We ran RPBE ΔSCF on r2SCAN+rVV10 geometries on a surface Co atom (bonded to 9 Co, and to C of the adsorbate; level with the adsorbate-free surface's top heavy atom; one of 5 alike) beside reacted Pt(MeCp)Me3 (split into C7H10Pt (on Co) and 2 × CH3 (on Co)) on clean Co(0001) surface (at a coverage of 1.19/nm²) (remark: its lab check passed, but had no case like this; other products may be lower; about the mean of a spin-split line) and found that its Co 2p3/2 relative binding energy (substrate line set to zero) is -0.13 eV.
When a surface Co atom (bonded to H and 7 Si; 0.5 Å below the adsorbate-free surface's top heavy atom) beside reacted SiH4 (split into SiH3 (on Co) and H (on Co and Si)) on bare CoSi2(111) slab whose topmost trilayer is Si–Co–Si (at a coverage of 0.91/nm²) is calculated with RPBE ΔSCF on r2SCAN+rVV10 geometries (remark: its lab check passed, but had no case like this; other products may be lower), the Co 2p3/2 relative binding energy (substrate line set to zero) is -0.12 eV.